Simulation summary

Compound & Space group & Functional & Result \\
\hline
NiPd3Ga2 & Ibam & r²SCAN & reflectance (450 nm) 47 %; reflectance (550 nm) 52 %; reflectance (633 nm) 55 %; reflectance (650 nm) 56 % \\
Sr16V12O39 & P1 & r2SCAN+U & shear modulus 88.7 GPa; Young's modulus 222 GPa; Poisson ratio 0.25; density 5.24 g/cm³; hydrostatic bulk modulus 147 GPa; universal anisotropy index 0.03 \\
Zr2Au3Ga & Fmmm & r²SCAN & field gradient Vzz (Ga) 9.47 ×10²¹ V/m²; field gradient's asymmetry (Ga) 0.13; quadrupole coupling size (Ga) 39.2 MHz; highest NQR line (Ga) 19.6 MHz \\
TlAgNpCl6 & P-31c & r2SCAN+U & energy above hull 10 meV/atom; density 4.33 g/cm³ \\
Ca2ScPuO6 & P21/c & r2SCAN+U & quadrupole coupling size (Sc) 5.69 MHz; highest NQR line (Sc) 1.19 MHz \\
Ti8In2C3N3 & P-3m1 & r²SCAN & plasma frequency 2.18 eV; rms Fermi velocity 2.62 ×10⁵ m/s; resistivity times mean free path 28.6 ×10⁻¹⁶ Ω m²; lowest plasma frequency 1.47 eV; highest plasma frequency 2.46 eV; resistivity times mean free path along best axis 22.8 ×10⁻¹⁶ Ω m² \\
C6H6CdINO3 & P-1 & r2SCAN + spin-orbit coupling & valence spin splitting 0.00 meV; valence spin splitting coefficient α 0.00 eV Å; conduction spin splitting 0.00 meV; conduction spin splitting coefficient α 0.00 eV Å \\
MnRu2 & Cm & r²SCAN & resistivity times mean free path along worst axis 20.7 ×10⁻¹⁶ Ω m² \\